Crystal	Space group	System	Method	Remark	Result	experiment
ordered Si0.5Ge0.25Sn0.25	P3m1	at 1.5 GPa	optB88-vdW	-	computed band-gap energy 0.0 eV	-
Na4BaAs2 (sodium barium arsenide)	R-3m	-	r2SCAN	-	harmonic average of the effective mass of holes over crystal directions 0.697 mₑ	-
Ti2S3 (titanium sulfide)	C2/m	-	PBEsol	-	enthalpy of formation -1.5 eV atom⁻¹	-
Pb3SnSTe3	R3m	-	LDA	-	lowest q = 0 optical phonon frequency ν_opt (minus sign if imaginary) 24.44 cm^-1	-
NaLaIn2Br6 (sodium lanthanum indium bromide)	R3	-	r2SCAN	without LO-TO splitting	highest optical phonon frequency at Γ 159 cm^-1	-
Pd	-	+1.6% uniaxial strain along [111], other dimensions held	BLYP	-	computed band-gap energy 0.0 eV	unstrained Pd (Fm-3m): band gap 0 eV (a metal, no gap)
ordered Sn3Te0.5Se1.5	Amm2	-	r²SCAN+rVV10	-	mean density of states in a window of roughly ±0.2 eV centred on EF 0.357 states/eV per atom	-
HgBe4SSe4	R3m	-	HSE12s	-	effective mass of electrons 0.34 mₑ	-
ZrTiSe2Te2	P3m1	-	PBEsol+DMFT	-	computed band-gap energy 0.0 eV	-
Y2AuAg	Amm2	-	PBEsol	-	mean density of states in a window of roughly ±0.2 eV centred on EF 0.794 states/eV per atom; avg. Fermi velocity vF 3.446 10⁵ m/s	-
B2 CoGa	Pm-3m	+2% uniaxial strain along [001]	PBEsol	doubtful: the average over energy may be far from the value at the Fermi level itself, and can even change the other way	mean density of states in a window of roughly ±0.2 eV centred on EF 0.618 states/eV per atom; avg. Fermi velocity vF 2.840 10⁵ m/s	-
tetragonal GeO2	-	-2% uniaxial strain along [110]	PET-OMat-S (machine-learned potential)	-	strain-induced change in total energy 4.758 meV/atom; axial stress under uniaxial loading (tensile positive) -7.962 GPa	-